Computed values

CaAl12O19 (space group #194), (10-10) facet, outermost layer Ca (out of CaAl6O2), subsurface O, a half layer of O, Al6O2 (out of CaAl6O2) and 2 O, from the bulk band edges | HSE | E_vac − E_CBM 1.03 eV
Zr3Si (space group P42/n), neutral Si vacancy, Si-rich | r²SCAN | unrelaxed defect formation energy 4.08 eV | variation of the total magnetic moment 0.0 μ_B
AlN, zirconium-hafnium pair (Zr_Al–Hf_Al) | r²SCAN | minimum energy found with respect to the nearest pair for charge +2 and defect–defect distance 4.37 Å -0.19 eV
Ca2Fe9O13 (space group C2/m) | r²SCAN | nearest-neighbour Fe–O distance 1.88 Å | nearest-neighbour Ca–O distance 2.29 Å